Simulation summary

Q: What does DFT (PBEsol) give for rhombohedral Bi1 Cd2 O6 Y1 in No. 146?
A: The lowest optical phonon frequency at Γ (imaginary shown as negative) is 89.39 cm^-1.

Task: estimate the HSE06 hybrid DFT result for full-Heusler Co2FeAl (-3.6% [001] uniaxial strain).
Answer: lowest optical phonon frequency at Γ (imaginary shown as negative) 237.5 cm^-1

Q: What does r2SCAN meta-GGA give for rhombohedral Ga2 O3 in No. 160?
A: The lowest optical phonon frequency at Γ (imaginary shown as negative) is 130.1 cm^-1, the directionally averaged lattice thermal conductivity κ_L at 300 K is 7.692 W m⁻¹ K⁻¹, the κ_L (⊥ c, 300 K) is 7.718 W m⁻¹ K⁻¹ and the Tr(κ_L)/3 at 300 K with zero isotopic mass variance is 7.728 W m⁻¹ K⁻¹.
When Ga2 O3 (β, C2/m) is measured, the thermal conductivity is 0.2 W/(cm K) and the thermal conductivity is 21 W/(m K).

Q: What does PET-MAD-S 1.6 (machine-learned potential) give for LiCaAs in P4/nmm?
A: The lowest optical phonon frequency at Γ (imaginary shown as negative) is -156.0 cm^-1.

Q: What does DFT (PBEsol) give for Sr2Ge4Te5S in C2/m?
A: The lowest optical phonon frequency at Γ (imaginary shown as negative) is -105.1 cm^-1.

Q: What does r2SCAN meta-GGA give for monoclinic Al1 As1 In2 P2 in No. 8 (pressure: 1 GPa)?
A: The lowest optical phonon frequency at Γ (imaginary shown as negative) is 45.60 cm^-1.

Q: What does DFT (PBEsol) give for tetragonal Hf2 Ir1 Ta1 in No. 123?
A: The lowest optical phonon frequency at Γ (imaginary shown as negative) is 104.3 cm^-1.

Q: What does r2SCAN meta-GGA give for monoclinic Au6 Bi3 Se1 Te2 in No. 8 (in the unit cell of Au6Sb3Te2Se)?
A: The lowest optical phonon frequency at Γ (imaginary shown as negative) is 37.01 cm^-1.